Q: What does r2SCAN give for a (101̄0) slab of Mg₆MnGa₂ (ca. 14 Å thick, in the ordered crystal's own setting, outermost Ga sites occupied by Al)?
A: The work function is 3.95 eV.

Task: estimate the r²SCAN+SOC result for In₂Au₂Sn(101̄0) surface in P3̄m1, no. 164 (slab thickness = 11.9 Å).
Answer: work function 4.18 eV

Task: estimate the PBEsol result for the (0001) surface of ScIr2Ga4 in R-3m (6.9 Å film) (remark: doubtful).
Answer: work function 4.28 eV

Q: What does PBEsol give for the (110) surface of AgZn2Ga in P4/mmm (7.2 Å film)?
A: The work function is 4.43 eV.

Q: What does r2SCAN give for a (010) film of Ir2MnTe6 (about 8 Å thick (on the ordered crystal's own axes), with Nb for the outermost Ir)?
A: The work function is 4.78 eV.

Q: What does HSE06 give for La₄YSn₃(101) surface in I4/mcm, no. 140 (slab thickness = 13.9 Å)?
A: The work function is 3.11 eV.

Q: What does HSEsol give for In₃Ga₂Te₅(110) surface in I4/mmm, no. 139 (slab thickness = 12.1 Å)?
A: The work function is 4.62 eV.

Task: estimate the PBEsol+SOC result for the (010) surface of LiAg3Ru2O6 in C2/m (4.4 Å film).
Answer: work function 5.33 eV

Q: What does TM give for a neutral Si monovacancy (V_Si) in a sheet of Hf₂SiAsTe₂ (54 atoms per supercell) (remark: doubtful)?
A: The work function is 4.45 eV.

Task: estimate the HSE06 result for Ti₂WCo₃Ge₃(010) surface in Amm2, no. 38 (slab thickness = 20.9 Å) (remark: doubtful).
Answer: work function 3.89 eV

Q: What does r2SCAN give for the (111) surface of Co in Fm-3m (10.0 Å film)?
A: The work function is 5.11 eV.
In the lab, Co (fcc, Fm-3m) shows a work function of 5 eV.

Q: What does LDA give for the (11-20) surface of SrCuGe in P63/mmc (6.2 Å film)?
A: The work function is 3.01 eV.

Q: What does r2SCAN give for orthorhombic CV₂(001) surface (slab thickness = 7.5 Å)?
A: The work function is 3.32 eV.

Q: What does r2SCAN give for Ag₄CuS₂(0001) surface in R3̄m, no. 166 (slab thickness = 14.2 Å)?
A: The work function is 4.56 eV.

Task: estimate the r2SCAN result for the (11-20) surface of HfZr2NbN4 in R3m (6.4 Å film).
Answer: work function 3.00 eV

Task: estimate the PBEsol result for the (100) surface of Mg2Pd2In3 in C2/m (13.7 Å film).
Answer: work function 4.11 eV